Simulation summary

According to DFT-r2SCAN, LaRhGa [P6_3/mmc, #194] has an average volume per atom of 22.3 Å³ per atom.

At the DFT-r2SCAN level, Cs2NbI6 [Fm-3m] shows an average volume per atom of 44.0 Å³ per atom.

According to DFT-HSE06, wurtzite-derived Mg2SbN3 has an average volume per atom of 13.4 Å³ per atom.

At the DFT-HSE06 level, Sc6AlN7 [C2/m, #12] shows an average volume per atom of 10.9 Å³ per atom.